Simulation summary

YAgSe2 (space group P-3m1) was studied in r²SCAN, where its electron effective mass equals 0.63 m_e.

Li4ZnN2 (space group R-3m) was studied in rSCAN, where its electron effective mass equals 0.64 m_e.

The (10-10) facet of Nb2CoAl3 (space group P63/mmc) (8.9-Å-thick slab) was studied in GGA-PBEsol, where its surface energy σ equals 2.17 J m-2.

Y substituting for Au in A15 Ta3Au (space group Pm-3n) (1 in 8) was studied in rev-vdW-DF2 (remark: doubtful: it includes the strain energy of another functional's geometry), where its substitutional energy equals 2.32 eV.

Within PET-OMat-S (machine-learned potential), iron substituting for indium (Fe_In) in chalcopyrite copper indium telluride (1 in every 8 substituted) is found to have a substitutional energy of 1.39 eV.

Within r2SCAN+SOC, nickel substituting for copper (Ni_Cu) (next to 10 Cu and 2 Ir) in IrCu7 (space group Fm-3m) (1 in every 28 substituted) is found to have a D(E) averaged from about 0.4 eV below to about 0.4 eV above EF of 0.521 states/eV per atom.

Within r²SCAN, Si8CGe7 (space group Pm) is found to have an enthalpy of formation of 0.13 eV atom⁻¹.

A neutral vacant tin site (Va_Sn) (site 1 of 3) in ordered Sn0.6Ge0.4 (space group I-4m2) (30-atom supercell, Sn-rich conditions) was studied in LDA (remark: doubtful: it includes the strain energy of another functional's geometry), where its defect formation energy equals 2.60 eV.

The (3 1 1) facet of L12 TiIr3 (6.9-Å-thick slab) was studied in vdW-DF3-opt1, where its WF equals 4.80 eV.

Within HSE, Al substituting for Ga in TiNb6Ga (space group Amm2) (1 in 4) is found to have a D(E) averaged from about 0.4 eV below to about 0.4 eV above EF of 0.853 states/eV per atom.

A (100) film of Lu2Ni2In (about 7 Å thick, with Sc for the outermost Lu) was studied in HSE, where its D(E) averaged from about 0.2 eV below to about 0.2 eV above EF equals 0.389 states/eV per atom.

The (11-20) facet of TaCrAlC (space group P-6m2) (7.4-Å-thick slab) was studied in r²SCAN, where its D(E) averaged from about 0.2 eV below to about 0.2 eV above EF equals 0.394 states/eV per atom and its spin polarisation near the Fermi level equals 31.19 %.

The (100) surface of Au2Al (space group Pnma) (13.6 Å film) was studied in SOGGA, where its WF equals 4.64 eV.

ordered ZnSn0.5Ge0.5As2 (space group I-4) was studied in PET-MAD-S 1.6 (machine-learned potential), where its cell volume per atom equals 23.9 Å³ per atom.

Within EV93, YSiO (space group R-3m) is found to have a calculated Eg^dir of 1.228 eV.

Within r2SCAN+rVV10, a two-dimensional (2D) nanosheet of ZrSnS4 (space group P21/m) (layer count 1) is found to have a calculated Eg^dir of 1.838 eV.

Within HLE16, antimony substituting for sulfur (Sb_S) (site 1 of 3) in ordered ZnS0.375Se0.5Te0.125 (space group Pm) (1 in every 6 substituted) (remark: doubtful: the moment doesn't fit the electron count, so bands are partly filled on this k-mesh) is found to have a M_tot per cell of 0.775 μB and a largest local spin magnetic moment μ_spin of 0.236 μB.

Within HSE, bismuth substituting for mercury (Bi_Hg) in ordered Hg0.25Zn0.75Se (space group Pmn21) (1 in every 4 substituted) is found to have a calculated largest gap near EF of 1.758 eV and a calculated energy gap between occupied and unoccupied states of 0.000 eV.

Within HSE, ordered Mg0.5Hg0.25Zn0.25S (space group I-42m) is found to have a calculated bandgap energy of 2.82 eV.

The (0 1 0) facet of Cd3SSeTe (space group Cc) (3.8-Å-thick slab) was studied in HSE, where its mean nearest-neighbor separation equals 2.557 Å, its distance between the top and bottom atomic planes of the slab equals 2.475 Å and its closest atom–atom distance equals 2.467 Å.

Within r²SCAN, a neutral aluminum antisite on the cadmium site (Al_Cd) in sodalite-type Cd4Al6O12Te (46 atoms per supercell, pure elements as reference) is found to have a defect formation energy of -0.95 eV.

Within HSE, CaTiSb2 (space group R3m) is found to have a calculated bandgap energy of 0.00 eV.

A slab cut parallel to the (101) plane of TaAu (film thickness ~12 Å, {111}-oriented with respect to the parent cubic axes, Nb in place of the outermost Ta) was studied in GAM, where its WF equals 4.41 eV.

Within PET-MAD-S 1.6 (machine-learned potential), the (11-20) surface of SrPdGa2 (space group R-3m) (8.6 Å film) is found to have a surface energy σ of 0.96 J m-2.

Neutral interstitial hydrogen (H_i) in MgIrP (space group Pnma) (24-atom supercell) was studied in r2SCAN-L, where its D(E) averaged from about 0.4 eV below to about 0.4 eV above EF equals 0.345 states/eV per atom.

Within HISS, hafnium substituting for zirconium (Hf_Zr) in Ca3ZrPd4 (space group P4/mmm) (1 in every 4 substituted) is found to have a D(E) averaged from about 0.4 eV below to about 0.4 eV above EF of 0.369 states/eV per atom.

Sc substituting for Cd in chalcopyrite CdGeAs2 (space group I-42d) (1 in 10) was studied in r2SCAN+D3(BJ)-ATM, where its substitutional energy equals -0.68 eV.

Within HSE, silicon substituting for bismuth (Si_Bi) in PtAgBi2 (space group P-3m1) (1 in every 18 substituted) is found to have a D(E) averaged from about 0.4 eV below to about 0.4 eV above EF of 0.302 states/eV per atom.

Within GGA-PBEsol, Zr2TaC2 (space group C2/c) is found to have a D(E) averaged from about 0.4 eV below to about 0.4 eV above EF of 0.405 states/eV per atom.

Within HSE, neutral interstitial krypton (Kr_i) in Sr2Rh4CuSb3 (space group P-4m2) (30-atom supercell) is found to have a D(E) averaged from about 0.4 eV below to about 0.4 eV above EF of 0.485 states/eV per atom.

Within HSE, LuMoN3 (space group R3c) is found to have an enthalpy of formation of -0.88 eV atom⁻¹.

AgBS2 (space group P21) was studied in GGA-PBEsol (remark: doubtful), where its harmonic average of the effective mass of holes over crystal directions equals 1.409 m_e.